Simulation summary

Task: estimate the DD-PBE0 on HSE06 geometries result for a missing C atom neighboring Al incorporated on the Si sublattice in 4H-silicon carbide (4H polytype, charge -2, spin 1/2, on the hexagonal site of Si and the quasi-cubic site of C, about Cs symmetry, nucleus: C with 4 Si at 1.87 to 1.94 Å, 1.94 Å from the atom with the most spin, mean of 2 alike).
Answer: isotropic ¹³C hyperfine coupling a 33.0 MHz, axial ¹³C hyperfine coupling b (A∥ = a + 2b) 7.41 MHz and net spin on the atom (in its Voronoi cell) 0.074 electrons